crystal, space group, case, theory, remark, result
"In-Ga-Zn oxide (amorphous, 10:1:1 metal atomic ratio)", -, "O atom (bonded to 3 In and 1 Zn at 2.06 to 2.19 Å), no defects, quench #5", r2SCAN with semicore states, "such values missed their lab check; a learned potential made the glass; the sign means little, as η is near 1", nuclear quadrupole coupling constant C_Q of ¹⁷O -2.54 MHz
amorphous oxide of In and Ga in the atomic ratio 1:1, -, "O atom (bonded to 3 Ga at 1.88 to 1.94 Å), no defects, quench #5", LAK on r2SCAN geometries, such values missed their lab check; a learned potential made the glass, nuclear quadrupole coupling constant C_Q of ¹⁷O 4.36 MHz
subsurface interstitial H under the stepped Ru(10-15) surface, -, "the most weakly bound atom of an adsorbed layer of 9.9 H atoms/nm² (10 per cell), with the others left on the surface, most stable site 2.15 to 4.3 Å deep", rev-vdW-DF2, -, height of H relative to the top atomic plane of the clean surface -3.57 Å; nearest-neighbor H–Ru distance 1.92 Å; distance from H to its nearest H neighbor in the adlayer 4.88 Å; Bader effective charge of H -0.17 e
unsupported monolayer h-BN, -, "recoil ejection of N from the surface, recoil of the topmost N atom (3 N-B bonds to the surface) at 25° to the outward normal, random open azimuth, 4.06 nm² supercell at 0 K", HSE06 on r2SCAN geometries, not checked against measurements, unrelaxed removal energy of neutral N (all atoms fixed) 13.44 eV
monoclinic ZrO2, P21/c, "Ge on Zr's site next to Ge on Zr's site, charge +1, spin 1/2, about Ci symmetry, nucleus: Zr with 7 O at 2.01 to 2.31 Å, 2.26 Å from the atom with the most spin, mean of 2 alike", DD-PBE0 on HSE06 geometries, the isotropic part is numerically unsure by about 3 MHz; the isotropic part lacks core polarization, ⁹¹Zr Fermi contact term A_iso 2.30 MHz
amorphous oxide of In and Zn in the atomic ratio 1:5, -, "Zn atom (bonded to 4 O; 3.12 Å from the defect) at an O vacancy holding one H (charge +1; as H on metal; the missing O was bonded to 4 Zn; nearest metals Zn at 1.9 Å, Zn at 2.0 Å, Zn at 2.1 Å, Zn at 3.1 Å and Zn at 3.1 Å)", DFT (r2SCAN), such values missed their lab check; a learned potential made the glass, electric quadrupole interaction constant C_Q(⁶⁷Zn) 21.3 MHz; electric-field-gradient (EFG) asymmetry η 0.73
transition state for gas-phase abstraction from Ta(CH3O)5 by atomic fluorine to give Ta(CH3O)4(HCHO) and HF, -, doublet-state reaction, ωB97X-D3(BJ), -, r(C–H) for the bond being broken 1.32 Å; C-H Mayer bond order (breaking bond) 0.58; distance between the F and H atoms of the bond being made 1.28 Å; Mayer bond order between the bond-forming F and H atoms 0.32
the reaction Hf(CH3O)(MeCp)2(NH2)* → Hf(CH3OH)(MeCp)2(NH)* on Hf/N-terminated HfN(100), -, -, rev-vdW-DF2, "the barrier may be far too high, as the path may not begin at the reactant's lowest pose", "transition-state N–H bond length for the bond being broken 1.48 Å; O-H bond length in the transition state (forming bond) 1.12 Å; abs(ν_imag) at the TS, rigid slab 689 1/cm; Bader charge on the adsorbate in the transition state (net) -0.59 e; change in forward activation energy on including zero-point energy -0.11 eV"
crystalline Ti(tBuC5H4)2Cl2, -, "molecular crystal, P212121, Z = 4 (primitive cell)", rev-vdW-DF2, this method missed its lab check on differences between like compounds; this functional's sublimation energies depend on the pseudopotentials, electronic sublimation energy (no vibrational corrections) 145.6 kJ/mol; molar sublimation enthalpy Δ_subH_m(298 K) 140.5 kJ/mol; energy required to separate the crystal into isolated molecules frozen at their crystal geometry 150.9 kJ/mol; molecular relaxation energy (gas-phase minimum minus isolated molecule at its crystal geometry) -5.3 kJ/mol
pristine Co(0001) surface, -, "reaction GaMe3 → GaMe2* + Me* (dissociative adsorption), slab model with a 0.84 nm² lateral cell", RPBE//r2SCAN+rVV10, not checked against measurements, E_ads of the unreacted molecule (negative = bound) 0.39 eV; ΔE_rxn from the separated reactants to the product -0.46 eV; E_rxn at the most stable site found (product vs. separated reactants) -0.52 eV
hafnium zirconate, Pc, "substitutional tungsten impurity at the hafnium site, polar orthorhombic phase, Hf and Zr in alternate (001) planes, charge +1, spin 1/2, about C1 symmetry, nucleus: Hf with 7 O at 2.02 to 2.26 Å, 3.79 Å from the atom with the most spin", PBEsol on HSE06 geometries, hardly checked against measurements for such a metal; the isotropic part lacks core polarization, A_iso(¹⁷⁷Hf) 2.34 MHz; axial part (A∥ − A_iso)/2 of the ¹⁷⁷Hf hyperfine tensor 0.29 MHz
bare h-La2O3(0001), -, "band of the Mo-Cl stretch of Cl bonded to Mo (mixed with the La-O stretch of O bonded to La and Mo; one mode per cell) at the reacting site after the step MoO2Cl2 → MoO2Cl* + Cl*, computational cell 1.2 nm² in area", r2SCAN+rVV10, not checked against measurements; the product may have lower forms, out-of-plane IR intensity per cell 9.2 km/mol
"Ti2 supported on trimethylsilylated α-cristobalite SiO2(101) with OSiMe3 and OH surface densities of 2.4 and 2.4 nm⁻², respectively", -, lowest-energy 3D or upright configuration, r2SCAN+rVV10, may include a change of the surface itself; an atom lies within the surface, "shortest Ti-Ti distance in the cluster 1.94 Å; closest contact with a surface H atom 2.20 Å; cluster net charge from Bader analysis 0.52 e; total Hirshfeld spin moment of the cluster 1.8 μB; E_adh (vs. isolated cluster at its as-adsorbed geometry, positive if bound) 1.45 eV"
amorphous Si:H at 10 at.% H concentration (cell composition H12Si108), -, "reaction Si-Si + CH3OH → Si-OCH3 + H-Si of one molecule with one Si-Si bond, one typical bond, r = 2.36 Å, CN = 4 for the attacked Si and 4 for the leaving Si, all neighbors Si, leaving-atom angles to the bond 88°/102°/111°", r2SCAN+rVV10, not checked against measurements; a learned potential made the glass; some cells of the glass have a lower form, insertion energy of the intact molecule from the gas phase to a site beside the bond in the empty glass -0.07 eV
zinc-blende boron monophosphide, F-43m, "cobalt interstitial, defect charge +1, spin moment 2 μ_B, concentration 1·10²⁰ cm⁻³, neglecting scattering by free electrons and holes", HSE06 (partly with r2SCAN force constants) + T-matrix and Boltzmann transport, "the same calculation in r2SCAN missed its lab check on dopants that give free carriers; leaves out scattering by the defect's spin or reorientation; from a small supercell, whose images affect the defect strongly", lattice thermal conductivity at room temperature with a boundary scattering length of 20 nm 27.9 W/(m K); lattice thermal conductivity at room temperature with a boundary scattering length of 100 nm 62.0 W/(m K); lattice thermal conductivity at room temperature with a boundary scattering length of 1000 nm 106 W/(m K)
sixth transition state in the aqueous cleavage of the Ge-O bond of Ge(OH)3-OSiH3 (a cluster model of SiGe's oxide) by oxalic acid, -, "3 further explicit waters, etchant at 1 mol/L, associative path; at this point: H transfer", B3LYP-D4/C-PCM, -, length of the Ge–O bond to the leaving group 2.075 Å; magnitude of the imaginary vibrational frequency 424 1/cm
bare (10-10) face of GaN, -, "C atom (bonded to 2 H and C, and to N of the surface) of intact adsorbed C2H4, surface coverage 1.01 nm⁻²", HSE06 ΔSCF on r2SCAN+rVV10 geometries, "its lab check passed, but had no case like this", binding energy E_b of the carbon 1s level with respect to the vacuum level of the surface without adsorbates (calibrated to one measured line) 290.24 eV
first transition state in the aqueous cleavage of the Si-O bond of Si(OH)3-OH by water (helped by H2SO4), -, "3 further explicit waters, etchant at 1 mol/L, its parts already together, associative path; at this point: Si-O forms and H transfer", ωB97M-V/SMD//B3LYP-D4, -, "Wiberg index of the scissile Si–O bond to the leaving group 0.52; net atomic charge of the silicon centre from intrinsic atomic orbitals 1.91 e; leaving-oxygen IAO charge -0.73 e; WBI(Si–O, forming) 0.22"
CH3CH2CH3 adsorbed on Al-terminated Ni2Al3(10-11), -, -, r2SCAN+rVV10//rev-vdW-DF2, the same calculation in rev-vdW-DF2 missed its lab check on binding energies, Gibbs free energy change on adsorption (harmonic) at 200 °C and 10 Pa 0.74 eV; Gibbs free energy change on adsorption (harmonic) at 300 °C and 10 Pa 0.94 eV; Gibbs free energy change on adsorption (harmonic) at 400 °C and 10 Pa 1.14 eV
tantalum(IV) carbide, Fm-3m, "free-standing 2.97 nm thick (111) film, thickness 23 atomic layers, two Ta-terminated surfaces, T = 300 K, I ∥ [1-21]", PBEsol on rescaled r2SCAN geometries, not checked against measurements, width-normalized ballistic conductance 22.0 G₀/nm; area-specific ballistic conductance G_bal/A 0.577 ×10¹⁵ S/m²; per-area ballistic conductance ratio (G/A)/(G/A)_bulk 0.517; conductivity normalised by its bulk value at the same constant τ 0.334
orthorhombic Hf0.5Zr0.5O2 sandwiched between two TiN(111) electrodes, -, added O atom (bonded to 4 Ti at 1.90 to 2.01 Å; 2.6 Å into the electrode from the electrode's outer plane that the polarization points towards) at interstitial O (2.6 Å into the electrode from the electrode's outer plane that the polarization points towards) in a stack, r2SCAN ΔSCF, atoms' shifts narrowly missed their lab check; one small model of the interface; a lower structure may be missing; the stack's own moments are left out, "O 1s BE (vs. E_F, calibrated to one measured line) 530.32 eV"
beta-trisilicon tetranitride, -, "carbon-titanium pair (C_{Si}–Ti_{Si}), charge -1, spin 1/2, about Cs symmetry, nucleus: Si with 4 N at 1.67 to 1.75 Å, 3.01 Å from the atom with the most spin, mean of 2 alike", PBEsol on HSE06 geometries, the isotropic part lacks core polarization, isotropic hyperfine constant a(²⁹Si) -26.8 MHz; ²⁹Si anisotropic hyperfine parameter b (with A∥ = a + 2b) -1.75 MHz
a single Ni adatom on Cu(100) under 3% of biaxial tension, -, -, transition-state theory on r2SCAN+rVV10, not checked against measurements, jump rate per path along the easiest diffusion direction at 25 °C 1.0 s⁻¹; jump rate per path along the easiest diffusion direction at 100 °C 360 s⁻¹; jump rate per path along the easiest diffusion direction at 250 °C 280000 s⁻¹; jump rate per path along the easiest diffusion direction at 400 °C 1.1e+07 s⁻¹
"Ti-site co-substituted α-PbO2-type TiO2 (1 Sr + 2 Ta, 16-f.u. cell)", -, "lowest-energy configuration found, zero stress", DFT (PBEsol), the same calculation in r2SCAN+rVV10 missed its lab check; the rutile cell can't hold a distortion that may lower it; the α-PbO2-type cell is partly reconstructed; these methods wrongly put other TiO2 phases below rutile; the α-PbO2-type cell's phonons weren't tested, energy relative to rutile -55.0 meV per formula unit